DFT (r2SCAN) predicts that N on O's site next to P on Ge's site in alpha-quartz GeO2 [P3121] (charge 0, C1 symmetry, atom: the defect's N, with 1 P and 1 Ge as neighbours) has an Einstein frequency along the stiffest axis (all other atoms fixed) of 1133 cm-1, an Einstein wavenumber along the intermediate principal axis (all other atoms fixed) of 546 cm-1 and an Einstein wavenumber along the softest principal axis (all other atoms fixed) of 304 cm-1.
DFT (r2SCAN) gives a Be–Be defect pair (Be_Ga–Be_Ga) in wurtzite gallium(III) nitride (charge -1, Cs symmetry, atom: the defect's Be with the longer distance to its nearest N, with 4 N as neighbours) an Einstein frequency along the stiffest axis (all other atoms fixed) of 584 cm-1, an Einstein wavenumber along the intermediate principal axis (all other atoms fixed) of 556 cm-1 and an Einstein wavenumber along the softest principal axis (all other atoms fixed) of 495 cm-1.
DFT (r2SCAN) gives an Al–Al defect pair (Al_La–Al_La) in A-type lanthanum(III) oxide (charge 0, Ci but nearly C2h symmetry, atom: one of the defect's two Al, with 4 O and 1 Al as neighbours) an Einstein frequency along the stiffest axis (all other atoms fixed) of 539 cm-1, an Einstein wavenumber along the intermediate principal axis (all other atoms fixed) of 527 cm-1 and an Einstein wavenumber along the softest principal axis (all other atoms fixed) of 405 cm-1.
DFT (r2SCAN) gives a B–Si defect pair (B_Ge–Si_Ge) in diamond-cubic germanium (at the measured lattice, charge -1, C3v symmetry, atom: the defect's B, with 1 Si and 3 Ge as neighbours) an Einstein frequency along the stiffest axis (all other atoms fixed) of 542 cm-1, an Einstein wavenumber along the intermediate principal axis (all other atoms fixed) of 504 cm-1 and an Einstein wavenumber along the softest principal axis (all other atoms fixed) of 504 cm-1.
DFT (r2SCAN) predicts that an Al–N defect pair (Al_Y–N_O) in bixbyite yttrium(III) oxide (charge -1, C1 symmetry, atom: the defect's N, with 1 Al and 3 Y as neighbours) has an Einstein frequency along the stiffest axis (all other atoms fixed) of 563 cm-1, an Einstein wavenumber along the intermediate principal axis (all other atoms fixed) of 445 cm-1 and an Einstein wavenumber along the softest principal axis (all other atoms fixed) of 418 cm-1.
RPBE at r²SCAN's lattice predicts that a substitutional Al impurity at the Sc site in cubic scandium(III) oxide (charge -1, C1 but nearly S6 symmetry, atom: the defect's Al, with 6 O as neighbours) has an Einstein frequency along the stiffest axis (all other atoms fixed) of 405 cm-1.
DFT (r2SCAN) gives a N–Si defect pair (N_O–Si_Al) in theta-aluminium oxide (charge +1, at a 3-fold site of O, C1 symmetry, atom: the defect's N, with 1 Si and 2 Al as neighbours) an Einstein frequency along the stiffest axis (all other atoms fixed) of 809 cm-1, an Einstein wavenumber along the intermediate principal axis (all other atoms fixed) of 670 cm-1 and an Einstein wavenumber along the softest principal axis (all other atoms fixed) of 423 cm-1.
DFT (r2SCAN) predicts that a N–N defect pair (N_i–N_i) in w-aluminum nitride (charge -1, C1 symmetry, atom: the other of the defect's two N, with 2 N and 2 Al as neighbours) (remark: the defect has a further local mode, which wasn't calculated) has an Einstein frequency along the stiffest axis (all other atoms fixed) of 1003 cm-1, an Einstein wavenumber along the intermediate principal axis (all other atoms fixed) of 868 cm-1 and an Einstein wavenumber along the softest principal axis (all other atoms fixed) of 447 cm-1.
HSE06 at r²SCAN's lattice gives Si on B's site next to a vacancy of B in BN [F-43m] (charge -2, Cs symmetry, atom: the defect's Si, with 4 N as neighbours) an Einstein frequency along the stiffest axis (all other atoms fixed) of 789 cm-1.
PBEsol at r²SCAN's lattice gives a Mg–O defect pair (Mg_C–O_C) in carbon [Fd-3m, No. 227] (charge -2, Cs symmetry, atom: the defect's O, with 2 C and 1 Mg as neighbours) an Einstein frequency along the stiffest axis (all other atoms fixed) of 957 cm-1.
DFT (r2SCAN) predicts that Si on Hf's site next to Ta on Hf's site in monoclinic HfO2 [P21/c] (charge 0, C1 symmetry, atom: the defect's Si, with 3 O as neighbours) has an Einstein frequency along the stiffest axis (all other atoms fixed) of 569 cm-1, an Einstein wavenumber along the intermediate principal axis (all other atoms fixed) of 498 cm-1 and an Einstein wavenumber along the softest principal axis (all other atoms fixed) of 446 cm-1.